According to DD-RSH-CAM, a Bi(Zn) center in indium gallium zinc oxide (R3m, no. 160) (remark: spin-orbit coupling matters here, and is left out; the host's gap may be too wide) has a (3+/2+) defect level above the top of the valence band of 1.98 eV, a (3+/2+) defect level below the bottom of the conduction band of 2.48 eV, a (2+/+) defect level above the top of the valence band of 2.26 eV and a (2+/+) defect level below the bottom of the conduction band of 2.21 eV.